Computed values

Zr₃N₂ (R3̄c, No. 167) | vdW-DF-cx | cell volume per atom: 14.2 Å³ per atom
ordered Sr₀.₇₅Ca₀.₂₅O (Pm3̄m, No. 221) | r2SCAN meta-GGA | high-frequency dielectric constant ε_∞: 3.53 | frequency of the lowest Γ-point optical mode: 88 1/cm | frequency of the highest optical mode at the Γ point (LO–TO splitting included): 495 1/cm
ScAsTe (Pnma) | r2SCAN meta-GGA | incompressibility: 73 GPa
TiTaMo (I4mm) | r2SCAN+rVV10 | formation energy from the elements: -0.07 eV atom⁻¹
YTa₃O₉ (P2₁/m, No. 11) | DD-r2SCANH with spin-orbit coupling | calculated band gap: 5.59 eV
MgIn2GeN4 (I-42m), (110) surface | r2SCAN meta-GGA | surface energy: 1.71 J/m^2
Ca6ZrO8 (Fm-3m) | Boltzmann equation in the hybrid HSE06 | proportion of lattice thermal conductivity due to interband phonon tunnelling at 600 K (Boltzmann transport, HSE06): 17.04 % | ratio of largest to smallest principal lattice thermal conductivity at 600 K from the phonon Boltzmann equation at the HSE06 level: 1.00 | lattice contribution to the thermal conductivity at 600 K, minimized over direction (Boltzmann equation, HSE06 hybrid functional): 3.52 W/m·K | mean frequency-normalised phonon linewidth at 600 K from HSE06 Boltzmann transport: 4.98 % | κ_l,avg (HSE06, T = 600 K): 3.52 W/m·K
NaB₆ (Pm3̄m, No. 221), (100) slab | DFT (PBEsol) | surface energy: 1.55 J/m^2
Tm3B5O12 (Pmna) | r2SCAN meta-GGA | Debye average elastic wave velocity (v_m): 4.71 km s⁻¹ | max. P-wave velocity V_P over all directions: 8.29 km s⁻¹ | speed of the slowest acoustic mode in its slowest direction: 3.74 km s⁻¹ | longitudinal acoustic impedance of the polycrystalline aggregate: 51.2 MRayl | minimum lattice thermal conductivity at room temperature (Cahill model): 1.53 W/m·K
ZrTaN (P4/nmm, No. 129) | r2SCAN meta-GGA | hyperbolic bandwidth: 0.00 eV | chroma C*: 14 | perceptual lightness L*: 78.4 | color coordinate a*: 0.00 | b*: 14 | lowest of the three principal plasma energies: 4.57 eV
NaGe2N3 (Cmc21), temperature: 300, mass of: Na, mass: 92.0 | Boltzmann equation in r2SCAN, with Na's mass set to 92 | average lattice thermal conductivity at room temperature (BTE, r2SCAN) with the atomic mass of one element changed: 16.93 W/m·K | lattice thermal conductivity along the most conductive direction at room temperature (BTE, r2SCAN, atomic mass of one element changed): 18.37 W/m·K | minimum over directions of the lattice thermal conductivity κ_l at room temperature from r2SCAN Boltzmann transport with mass substitution on one element: 15.39 W/m·K | lattice thermal conductivity anisotropy κ_max/κ_min at room temperature with one element's mass changed (BTE, r2SCAN): 1.19 | κ_lat (avg., isotopically pure, 300 K, r2SCAN-BTE, mass of one element modified): 17.21 W/m·K | average phonon linewidth-to-frequency ratio at room temperature from the r2SCAN Boltzmann transport equation with the mass of one element modified: 0.95 %
Ni13Zn3 (Amm2) | r2SCAN meta-GGA | formation energy from the elements: -0.07 eV atom⁻¹
NaTi₈O₁₃ (R3̄, No. 148), (213̄4) slab | r2SCAN meta-GGA | ionization energy: 3.08 eV
ZnNi₂O₄ (I4₁/a, No. 88) | r2SCAN+U | highest magnetic moment on any atom: 1.00 μ_B | net magnetization: 0.34 T | lowest energy among non-FM spin configurations, referenced to FM: 8 meV per magnetic atom
Hf₂Se₃ (Cc, No. 9) | r2SCAN+rVV10 | shear modulus: 48 GPa | Young modulus: 120 GPa
Ca₂SnO₄ (dicalcium stannate) (Pbam, No. 55) | an optimally tuned hybrid (PBE-based, with a spin-orbit correction) | calculated energy difference ΔE_g between the smallest direct and fundamental band gaps using the optimally tuned (OT) hybrid: 0.08 eV